Calculated properties

Calculations on the (001) surface of MoBaS$_4$ (space group I4$_1$/a) (16.2 Å film) with DFT-PBEsol yield an E$_{surf}$ of 0.18 J m⁻².
With DFT-PBEsol, we obtain for a neutral Al vacancy in wurtzite AlN (space group P63mc) (48-atom cell, Al-rich) an energy of formation of 9.62 eV.
With DFT-r2SCAN, we obtain for a Ti atom occupying an Al lattice site (site 1 of 2) in Al$_2$InScO$_6$ (space group R3) (1 in 8) a max. atomic spin moment m$_s$ of 0.645 μ_B.
With DFT-PBEsol, we obtain for ScLaBr$_4$Cl$_2$ (space group Pm) (remark: doubtful: the cell and its end members may not have kept one structure) a ΔH$_{mix}$ relative to LaBr$_2$Cl (Pm) and ScBr$_2$Cl (Pm) of 68.28 meV/atom.